Within SevenNet-l3i5 (machine-learned potential), Ba4Sc2TaSnO12 [I4/mmm, no. 139] is found to have a G_VRH of 74.06 GPa, a VRH-averaged elastic modulus E of 187.0 GPa, a highest Γ-point phonon frequency of the simulation cell of 720.8 cm-1, a ΔE_mix vs. P4/mmm Ba2ScSnO6 and P4/mmm Ba2ScTaO6 of -24.54 meV atom⁻¹, a Poisson's ratio (Voigt–Reuss–Hill average) of 0.263 and a longitudinal acoustic velocity (polycrystalline average) of 5.987 km/s.

Au13Cu2(100) [P-1, no. 2] (9.9 Å slab) was studied in r2SCAN meta-GGA, where its calculated electronic band gap equals 0.00 eV.

V_Ti^0 (8-fold site) in Ti3Mo2Ni [P4/mmm, no. 123] (periodic cell with 24 atoms) was studied in GGA-PBEsol, where its D(E) averaged from about 0.4 eV below to about 0.4 eV above E_F equals 1.116 states/eV per atom.

Within HSE06 hybrid DFT, Al_Sn in La5Ir2Sn [Fmmm, no. 69] (1 in every 4 substituted) is found to have a D(E) averaged from about 0.4 eV below to about 0.4 eV above E_F of 0.800 states/eV per atom.

MnZnCr4S8 [F-43m, no. 216] was studied in HSE06 hybrid DFT, where its calculated max. energy gap near E_F equals 1.862 eV, its calculated E_LUMO − E_HOMO equals 1.862 eV and its maximum spin magnetic moment on a single atom equals 4.395 Bohr magnetons.

Within r2SCAN+rVV10, Ge2Bi2S5 [P-3m1, no. 164] is found to have an electron effective mass m* of 0.23 m0.

Zn2ZrTiSn2O10 [Cm, no. 8] was studied in SevenNet-0 (machine-learned potential), where its G_VRH equals 45.59 GPa, its VRH-averaged elastic modulus E equals 123.5 GPa, its highest Γ-point phonon frequency of the simulation cell equals 697.2 cm-1, its ΔE_mix vs. Cm Zn2ZrTi3O10 and Cm Zn2ZrSn3O10 equals 15.91 meV atom⁻¹, its Poisson's ratio (Voigt–Reuss–Hill average) equals 0.354 and its longitudinal acoustic velocity (polycrystalline average) equals 6.232 km/s.

Within BLYP, Bi3AsTe3(010) [P21/m, no. 11] (8.6 Å slab) (remark: doubtful: the gap is so narrow that the bands may be crossed or inverted) is found to have a calculated direct band gap of 0.146 eV.

The (110) surface of HfPd2Ag [P4/mmm] (12.0 Å film) was studied in r2SCAN+SOC, where its surface energy γ equals 1.48 J m-2.

Cl_i^0 in EuCl2 [Pnma, no. 62] (periodic cell with 24 atoms) was studied in GGA-PBEsol (remark: doubtful: the cells may differ in a second way, such as a distortion that only some of them made, so their differences needn't come from the stated change), where its calculated max. energy gap near E_F equals 1.331 eV and its calculated E_LUMO − E_HOMO equals 0.000 eV.

Within GGA-PBEsol, Ba_Pd^0 in BaPdP [P-6m2, no. 187] (24-site supercell, all Δμ = 0 relative to the elemental phases) is found to have an E_f of 2.03 eV.

Within GGA-PBEsol, Ca8Mg2Rh [C2/m] is found to have a Debye characteristic temperature from elastic data of 229.3 K.

Cd4HgSeTe4 [I-4, no. 82] was studied in HSE06 hybrid DFT, where its calculated max. energy gap near E_F equals 1.166 eV and its calculated E_LUMO − E_HOMO equals 1.166 eV.

MgCd2SSe2 [P3m1, no. 156] was studied in GGA-PBEsol, where its minimum optical phonon frequency ω_min at the Γ point (imaginary modes negative) equals 54.95 cm-1.

Within HSE06+D3(BJ), a sheet of MgV2Cl6 [C2/m] (2 layers) (remark: not the ground state) is found to have an ionisation energy of 6.42 eV.

Ca2ZrO4(100) [Pbam, no. 55] (11.4 Å slab) was studied in HSE06 hybrid DFT, where its CBM depth below vacuum equals 2.82 eV.

Rb4Al3In3 [Imm2, no. 44] was studied in MACE-MPA-0 (machine-learned potential), where its volume equals 36.4 Å³/atom.

PdAu8 [I4/mmm] was studied in GGA-PBEsol, where its minimum optical phonon frequency ω_min at the Γ point (imaginary modes negative) equals 72.86 cm-1.

Within HSE06+D3, HgSe [Pnma, no. 62] is found to have a calculated electronic band gap of 0.87 eV. Experiment gives HgSe (F-43m) a band gap of 0.0 eV (zero-gap material).

Within r2SCAN meta-GGA, AlIn3O4 [Amm2] (remark: doubtful) is found to have an orientationally averaged effective hole mass (harmonic average) of 0.645 m0.

Within r2SCAN meta-GGA, In_Mn^0 (next to 4 Co and 4 Mn) in Mn2CoIn [F-43m, no. 216] (periodic cell with 32 atoms) (remark: doubtful: the run may have ended in a false, metastable or unconverged electronic or spin state) is found to have a D(E) averaged from about 0.4 eV below to about 0.4 eV above E_F of 0.638 states/eV per atom, a near-E_F spin polarization of -26.06 %, a total magnetic moment per cell of 12.56 Bohr magnetons and a maximum spin magnetic moment on a single atom of 4.143 Bohr magnetons.

Within r2SCAN meta-GGA, Hf3Zr3C2P2 [Cm] is found to have a D(E) averaged from about 0.4 eV below to about 0.4 eV above E_F of 0.376 states/eV per atom and a ΔE_mix vs. Cmcm Zr3CP and Cmcm Hf3CP of 0.718 meV atom⁻¹.

Within HISS, SrPdMnGe2(100) [I-4m2, no. 119] (8.5 Å slab) (remark: doubtful: it includes the strain energy of another functional's geometry) is found to have a surface energy γ of 1.14 J m-2.

Hf3NbN4(11-20) [R-3m, no. 166] (4.7 Å slab) was studied in r2SCAN meta-GGA, where its D(E) averaged from about 0.2 eV below to about 0.2 eV above E_F equals 0.696 states/eV per atom.

SrGeF6 [Fm-3m] was studied in r2SCAN meta-GGA, where its E_f equals -3.30 eV per atom.

Within PET-OMat-S (machine-learned potential), Mg4Pd5Bi4 [R3m, no. 160] is found to have a single-crystal elastic constant C44 of 18.96 GPa and a Poisson's ratio (Voigt–Reuss–Hill average) of 0.378.

ZrNb2Mo2(001) [Cmcm, no. 63] (7.0 Å slab) was studied in r2SCAN meta-GGA, where its calculated electronic band gap equals 0.00 eV.

EuGa4(100) [I4/mmm, no. 139] (8.6 Å slab) was studied in HISS, where its total magnetic moment per atom equals 1.43 μB/atom.

Cs2PdS2 [Immm, no. 71] was studied in DFT-LDA, where its minimum optical phonon frequency ω_min at the Γ point (imaginary modes negative) equals 51.33 cm-1.

A neutral Ba vacancy (14-fold site) in Ba3SrMg4 [P4/mmm] (32-atom cell) was studied in GGA-PBEsol, where its D(E) averaged from about 0.4 eV below to about 0.4 eV above E_F equals 0.998 states/eV per atom.

Ba2Ca2Ag4TeS3F4 [I4mm, no. 107] was studied in GGA-PBEsol, where its volume equals 19.4 Å³/atom.

The (111) surface of Mg2Sc6N [Fm-3m] (15.7 Å film) was studied in r2SCAN meta-GGA, where its surface energy γ equals 1.28 J m-2.